{"formula": "the gas-phase dissociative electron attachment e⁻ + Cu(acac)(NMe3) → Cu(acac)⁻ + NMe3", "case": "acac: acetylacetonato", "xc": "ωB97M-V//ωB97X-D3(BJ)", "remark": "not checked against measurements", "0 K thermochemical threshold energy [eV]": 0.97}
{"formula": "the gas-phase dissociative electron attachment e⁻ + As(NMe2)3 → As(NMe2)2⁻ + NMe2", "xc": "CCSD(T)//ωB97X-D3(BJ)", "remark": "not checked against measurements", "0 K thermochemical threshold energy [eV]": 1.64}
{"formula": "the gas-phase dissociative electron attachment e⁻ + MgH(NiPr2) → Mg(NiPr2)⁻ + H", "xc": "CCSD(T)//ωB97X-D3(BJ)", "remark": "not checked against measurements", "0 K thermochemical threshold energy [eV]": 1.98}
{"formula": "gas-phase dissociative electron attachment e⁻ + Mg(SiMe3)2 → Mg(SiMe3) + SiMe3⁻", "xc": "PBE0-D3(BJ)//ωB97X-D3(BJ)", "remark": "not checked against measurements", "0 K thermochemical threshold energy [eV]": 1.45}
{"formula": "gas-phase dissociative ionization e⁻ + ZrCl3(hfac) → ZrCl3⁺ + hfac + 2 e⁻", "case": "hfac: hexafluoroacetylacetonato", "xc": "r2SCAN-D4//ωB97X-D3(BJ)", "remark": "not checked against measurements", "0 K thermochemical threshold energy [eV]": 12.83}
{"formula": "the gas-phase ion-pair formation e⁻ + Ti(NMe2)(OH)3 → Ti(NMe2)(OH)2⁺ + OH⁻ + e⁻", "xc": "CCSD(T)//ωB97X-D3(BJ)", "remark": "not checked against measurements", "0 K thermochemical threshold energy [eV]": 9.38}
{"formula": "gas-phase dissociative ionization e⁻ + tmeda → (CH3)2NCH2CH2 + NMe2⁺ (rearranged) + 2 e⁻", "case": "parent molecule: tetramethylethylenediamine", "xc": "B2GP-PLYP-D3(BJ)//ωB97X-D3(BJ)", "remark": "this method's mean absolute error is over its lab check's limit", "0 K thermochemical threshold energy [eV]": 8.92}
{"formula": "gas-phase dissociative ionization e⁻ + Pt(MeCp)Me2(NH2) → PtMe2(NH2) + MeCp⁺ + 2 e⁻", "xc": "PBE0-D3(BJ)//ωB97X-D3(BJ)", "remark": "not checked against measurements; a ground state's spin is unsure", "0 K thermochemical threshold energy [eV]": 10.38}
{"formula": "gas-phase dissociative ionization e⁻ + Ge(OH)(iPr-amd) → Ge(iPr-amd)⁺ + OH + 2 e⁻", "case": "iPr-amd: N,N'-diisopropylacetamidinato", "xc": "ωB97M-V//ωB97X-D3(BJ)", "remark": "not checked against measurements", "0 K thermochemical threshold energy [eV]": 9.61}
{"formula": "gas-phase dissociative ionization e⁻ + Cu(acac)(PMe3) → Cu(PMe3) + acac⁺ (rearranged) + 2 e⁻", "case": "acac: acetylacetonato", "xc": "ωB97M-V//ωB97X-D3(BJ)", "remark": "not checked against measurements", "0 K thermochemical threshold energy [eV]": 12.65}
{"formula": "the gas-phase dissociative ionization e⁻ + MgCl(NEtMe) → MgCl⁺ + NEtMe + 2 e⁻", "xc": "r2SCAN-D4//ωB97X-D3(BJ)", "remark": "not checked against measurements", "0 K thermochemical threshold energy [eV]": 10.45}
{"formula": "the gas-phase dissociative electron attachment e⁻ + AsH2(NiPr2) → AsH2⁻ + NiPr2", "xc": "r2SCAN-D4//ωB97X-D3(BJ)", "remark": "not checked against measurements", "0 K thermochemical threshold energy [eV]": 0.74}
{"formula": "gas-phase dissociative ionization e⁻ + LaEt2(OH) → LaEt2⁺ + OH + 2 e⁻", "xc": "B2GP-PLYP-D3(BJ)//ωB97X-D3(BJ)", "remark": "not checked against measurements", "0 K thermochemical threshold energy [eV]": 10.00}
{"formula": "gas-phase dissociative electron attachment e⁻ + TeMe(NEt2) → Te(NEt2) + CH3⁻", "xc": "ωB97M-V//ωB97X-D3(BJ)", "remark": "not checked against measurements", "0 K thermochemical threshold energy [eV]": 2.01}
{"formula": "gas-phase ion-pair formation e⁻ + GeMe2(NMe2) → GeMe2⁻ + NMe2⁺ (rearranged) + e⁻", "xc": "CCSD(T)//ωB97X-D3(BJ)", "remark": "not checked against measurements", "0 K thermochemical threshold energy [eV]": 7.28}
{"formula": "gas-phase dissociative electron attachment e⁻ + AsH2(hmds) → AsH(hmds)⁻ + H", "case": "hmds: bis(trimethylsilyl)amido", "xc": "r2SCAN-D4//ωB97X-D3(BJ)", "remark": "not checked against measurements", "0 K thermochemical threshold energy [eV]": 1.50}
{"formula": "gas-phase dissociative electron attachment e⁻ + Ir(iPr-amd)(C2H4) → Ir(C2H4) + iPr-amd⁻", "case": "iPr-amd: N,N'-diisopropylacetamidinato", "xc": "PBE0-D3(BJ)//ωB97X-D3(BJ)", "remark": "not checked against measurements", "0 K thermochemical threshold energy [eV]": 1.95}
{"formula": "dissociative electron ionisation of an isolated GeCl₄(NH₃) molecule into GeCl₃(NH₃)⁺, atomic chlorine and 2 outgoing electrons", "xc": "CCSD(T)//ωB97X-D3(BJ)", "remark": "not checked against measurements", "0 K thermochemical threshold energy [eV]": 9.80}
{"formula": "the gas-phase ion-pair formation e⁻ + Y(NH2)(NMe2)2 → Y(NH2)(NMe2)⁺ + NMe2⁻ + e⁻", "xc": "B2GP-PLYP-D3(BJ)//ωB97X-D3(BJ)", "remark": "not checked against measurements", "0 K thermochemical threshold energy [eV]": 8.45}
{"formula": "gas-phase reaction e + Mn(CF₃)(CO)₅ → CO⁺ + Mn(CF₃)(CO)₄ + 2e", "xc": "r2SCAN-D4//ωB97X-D3(BJ)", "remark": "not checked against measurements", "0 K thermochemical threshold energy [eV]": 15.50}
{"formula": "the gas-phase dissociative electron attachment e⁻ + Ti(tBu)(OMe)3 → Ti(tBu)(OMe)2⁻ (rearranged) + OCH3", "xc": "ωB97M-V//ωB97X-D3(BJ)", "remark": "not checked against measurements; a ground state's spin is unsure", "0 K thermochemical threshold energy [eV]": 4.03}
{"formula": "gas-phase dissociative ionization e⁻ + SeH(NHtBu) → SeH⁺ + NHtBu + 2 e⁻", "xc": "CCSD(T)//ωB97X-D3(BJ)", "remark": "not checked against measurements", "0 K thermochemical threshold energy [eV]": 12.00}
{"formula": "the gas-phase dissociative ionization e⁻ + La(NMe2)3 → La(NMe2)2 + NMe2⁺ (rearranged) + 2 e⁻", "xc": "PBE0-D3(BJ)//ωB97X-D3(BJ)", "remark": "not checked against measurements", "0 K thermochemical threshold energy [eV]": 9.13}
{"formula": "gas-phase dissociative ionization e⁻ + InCpMe2 → InCpMe + CH3⁺ + 2 e⁻", "xc": "CCSD(T)//ωB97X-D3(BJ)", "remark": "not checked against measurements", "0 K thermochemical threshold energy [eV]": 12.31}
{"formula": "the gas-phase dissociative ionization e⁻ + BMe2(tBu) → BMe2 + tBu⁺ + 2 e⁻", "xc": "ωB97M-V//ωB97X-D3(BJ)", "remark": "not checked against measurements", "0 K thermochemical threshold energy [eV]": 10.64}
{"formula": "the gas-phase dissociative electron attachment e⁻ + MgCp(NHtBu) → Mg(NHtBu)⁻ + Cp", "xc": "ωB97M-V//ωB97X-D3(BJ)", "remark": "not checked against measurements", "0 K thermochemical threshold energy [eV]": 2.53}
{"formula": "the gas-phase ion-pair formation e⁻ + CrCp(OH) → Cr(OH)⁺ + Cp⁻ + e⁻", "xc": "PBE0-D3(BJ)//ωB97X-D3(BJ)", "remark": "not checked against measurements", "0 K thermochemical threshold energy [eV]": 9.11}
{"formula": "the gas-phase ion-pair formation e⁻ + Sn(NMe2) → Sn⁻ + NMe2⁺ (rearranged) + e⁻", "xc": "r2SCAN-D4//ωB97X-D3(BJ)", "remark": "not checked against measurements", "0 K thermochemical threshold energy [eV]": 7.07}
{"formula": "the gas-phase ion-pair formation e⁻ + SeMe(OSiMe3) → Se(OSiMe3)⁻ + CH3⁺ + e⁻", "xc": "ωB97M-V//ωB97X-D3(BJ)", "remark": "not checked against measurements", "0 K thermochemical threshold energy [eV]": 10.28}
{"formula": "gas-phase dissociative ionization e⁻ + TeMe(OtBu) → TeMe⁺ + OtBu + 2 e⁻", "xc": "B2GP-PLYP-D3(BJ)//ωB97X-D3(BJ)", "remark": "not checked against measurements", "0 K thermochemical threshold energy [eV]": 10.54}
{"formula": "gas-phase dissociative ionization e⁻ + PH2(SMe) → PH2 + SMe⁺ (rearranged) + 2 e⁻", "xc": "ωB97M-V//ωB97X-D3(BJ)", "remark": "not checked against measurements", "0 K thermochemical threshold energy [eV]": 10.61}
{"formula": "gas-phase ion-pair formation e⁻ + Sc(OH)(OEt)2 → Sc(OEt)2⁺ + OH⁻ + e⁻", "xc": "CCSD(T)//ωB97X-D3(BJ)", "remark": "not checked against measurements", "0 K thermochemical threshold energy [eV]": 9.36}